Simulation summary

1. gas-phase dissociative electron attachment e⁻ + MoCp(OH) → MoCp + OH⁻: B2GP-PLYP-D3(BJ)//ωB97X-D3(BJ) (remark: not checked against measurements) thermochemical onset at 0 K 3.78 eV
2. the gas-phase dissociative electron attachment e⁻ + InHF2 → InHF⁻ + F: r2SCAN-D4//ωB97X-D3(BJ) (remark: not checked against measurements) thermochemical onset at 0 K 2.82 eV
3. the gas-phase dissociative electron attachment e⁻ + SbHMe2 → SbHMe⁻ + CH3: CCSD(T)//ωB97X-D3(BJ) (remark: not checked against measurements) thermochemical onset at 0 K 1.33 eV
4. dissociation of an isolated HfOBr molecule into HfO and Br⁻ upon capture of a free electron: CCSD(T)//ωB97X-D3(BJ) (remark: not checked against measurements) thermochemical onset at 0 K 0.19 eV
5. gas-phase dissociative electron attachment e⁻ + ZnCl(OtBu) → Zn(OtBu) + Cl⁻: r2SCAN-D4//ωB97X-D3(BJ) (remark: not checked against measurements) thermochemical onset at 0 K 0.88 eV
6. gas-phase dissociative electron attachment e⁻ + SnMe3(NEt2) → SnMe3⁻ + NEt2: PBE0-D3(BJ)//ωB97X-D3(BJ) (remark: not checked against measurements) thermochemical onset at 0 K 1.06 eV
7. gas-phase ion-pair formation e⁻ + SbHMe2 → SbHMe⁺ + CH3⁻ + e⁻: PBE0-D3(BJ)//ωB97X-D3(BJ) (remark: not checked against measurements) thermochemical onset at 0 K 10.54 eV
8. the gas-phase ion-pair formation e⁻ + ZnMe(vinyl) → ZnMe⁺ + C2H3⁻ + e⁻: PBE0-D3(BJ)//ωB97X-D3(BJ) (remark: not checked against measurements) thermochemical onset at 0 K 10.13 eV
9. InCl(OH)⁺ + OH + 2e⁻ channel in electron ionization of gas-phase InCl(OH)2: ωB97M-V//ωB97X-D3(BJ) (remark: not checked against measurements) thermochemical onset at 0 K 11.41 eV
10. gas-phase dissociative electron attachment e⁻ + InMe2(SH) → InMe(SH) + CH3⁻: B2GP-PLYP-D3(BJ)//ωB97X-D3(BJ) (remark: not checked against measurements) thermochemical onset at 0 K 2.65 eV
11. the gas-phase ion-pair formation e⁻ + Nb(NMe2) → Nb⁺ + NMe2⁻ + e⁻: CCSD(T)//ωB97X-D3(BJ) (remark: not checked against measurements; an atom's spin-orbit lowering may be too small) thermochemical onset at 0 K 9.82 eV
12. the gas-phase dissociative ionization e⁻ + CClBr2I → CClBrI⁺ + Br + 2 e⁻: PBE0-D3(BJ)//ωB97X-D3(BJ) thermochemical onset at 0 K 9.89 eV
13. gas-phase dissociative electron attachment e⁻ + CuCp(thf) → CuCp⁻ + THF, thf: tetrahydrofuran: r2SCAN-D4//ωB97X-D3(BJ) (remark: not checked against measurements; a structure keeps a stray imaginary mode) thermochemical onset at 0 K 0.25 eV
14. gas-phase dissociative ionization e⁻ + guan → (CH3)2CHNC(N(CH3)2)NC(CH3)2 + H⁺ + 2 e⁻, parent molecule: the neutral radical of the N,N'-diisopropyl-2-dimethylamidoguanidinato ligand: ωB97M-V//ωB97X-D3(BJ) (remark: not checked against measurements) thermochemical onset at 0 K 14.55 eV
15. gas-phase dissociative ionization e⁻ + InMe(OEt) → In(OEt) + CH3⁺ + 2 e⁻: ωB97M-V//ωB97X-D3(BJ) (remark: not checked against measurements) thermochemical onset at 0 K 10.40 eV
16. the gas-phase dissociative ionization e⁻ + Co(O2CH)2 → Co(O2CH) + O2CH⁺ (rearranged) + 2 e⁻: r2SCAN-D4//ωB97X-D3(BJ) (remark: not checked against measurements) thermochemical onset at 0 K 12.40 eV
17. gas-phase dissociative ionization e⁻ + MoOCl(NMe2) → MoCl(NMe2) + O⁺ + 2 e⁻: CCSD(T)//ωB97X-D3(BJ) (remark: not checked against measurements; some of this molecule's thresholds have a large triples correction; a ground state's spin is unsure) thermochemical onset at 0 K 20.11 eV
18. the gas-phase dissociative electron attachment e⁻ + ReO3(OMe) → ReO2(OMe) + O⁻: r2SCAN-D4//ωB97X-D3(BJ) (remark: not checked against measurements) thermochemical onset at 0 K 4.85 eV
19. electron-induced heterolytic cleavage SiH3O → SiH3⁺ + O⁻ in the gas phase, parent molecule: siloxy radical: B2GP-PLYP-D3(BJ)//ωB97X-D3(BJ) (remark: not checked against measurements) thermochemical onset at 0 K 11.14 eV
20. gas-phase dissociative electron attachment e⁻ + B(NMe2) → B + NMe2⁻: ωB97M-V//ωB97X-D3(BJ) (remark: not checked against measurements) thermochemical onset at 0 K 4.79 eV
21. gas-phase dissociative ionization e⁻ + AlCl2(NMe2) → AlCl2⁺ + NMe2 + 2 e⁻: ωB97M-V//ωB97X-D3(BJ) (remark: not checked against measurements) thermochemical onset at 0 K 11.78 eV
22. electron-attachment-induced CO loss from gas-phase Co(SiCl3)(CO)2 giving Co(SiCl3)(CO)⁻: r2SCAN-D4//ωB97X-D3(BJ) (remark: not checked against measurements; a ground state's spin is unsure) thermochemical onset at 0 K -1.03 eV
23. electron-induced fragmentation of gas-phase AsS into S⁺, a neutral arsenic atom and 2 outgoing electrons: r2SCAN-D4//ωB97X-D3(BJ) (remark: not checked against measurements) thermochemical onset at 0 K 14.48 eV
24. the gas-phase dissociative ionization e⁻ + Mo(CO)3 → Mo(CO)2⁺ + CO + 2 e⁻: ωB97M-V//ωB97X-D3(BJ) (remark: not checked against measurements; unsure, as CCSD(T) disagrees) thermochemical onset at 0 K 8.99 eV
25. gas-phase negative ion production via e⁻ + C2F5CH=CH2 → CF3CF2CHCH + H⁻, parent molecule: 3,3,4,4,4-pentafluoro-1-butene: r2SCAN-D4//ωB97X-D3(BJ) (remark: not checked against measurements) thermochemical onset at 0 K 3.89 eV
26. gas-phase dissociative electron attachment e⁻ + i-C4H10 → iBu⁻ + H, parent molecule: isobutane: r2SCAN-D4//ωB97X-D3(BJ) (remark: not checked against measurements) thermochemical onset at 0 K 4.17 eV
27. gas-phase dissociative electron attachment e⁻ + MoCl3(PMe3)2 → MoCl2(PMe3)2⁻ + Cl: PBE0-D3(BJ)//ωB97X-D3(BJ) (remark: not checked against measurements; a ground state's spin is unsure) thermochemical onset at 0 K 3.07 eV
28. gas-phase dissociative electron attachment e⁻ + 1-C6H12 → CH3CH2CHCH2CHCH2 + H⁻, parent molecule: 1-hexene: ωB97M-V//ωB97X-D3(BJ) (remark: not checked against measurements) thermochemical onset at 0 K 3.44 eV
29. gas-phase dissociative ionization e⁻ + Mo(tBu)F5 → MoF5 + tBu⁺ + 2 e⁻: B2GP-PLYP-D3(BJ)//ωB97X-D3(BJ) (remark: not checked against measurements) thermochemical onset at 0 K 7.79 eV
30. gas-phase dissociative ionization e⁻ + W(tBu)Cl5 → WCl5 + tBu⁺ + 2 e⁻: PBE0-D3(BJ)//ωB97X-D3(BJ) (remark: not checked against measurements) thermochemical onset at 0 K 7.25 eV
31. gas-phase dissociative ionization e⁻ + AlH(NEtMe) → Al(NEtMe)⁺ + H + 2 e⁻: CCSD(T)//ωB97X-D3(BJ) (remark: not checked against measurements) thermochemical onset at 0 K 9.57 eV
32. the gas-phase ion-pair formation e⁻ + MoF3Cl → MoF2Cl⁺ + F⁻ + e⁻: CCSD(T)//ωB97X-D3(BJ) (remark: not checked against measurements) thermochemical onset at 0 K 10.42 eV